{"formula": "Ti at the (10-12)[1-210] symmetric tilt grain boundary of hcp Ru", "case": "Ru substitutional site, 1.9 Å off the boundary plane, 1 solute/0.69 nm²", "xc": "r2SCAN meta-GGA", "remark": "this method missed its lab check", "solute binding energy relative to a substitutional site in bulk Ru, negative if bound [eV]": -0.17}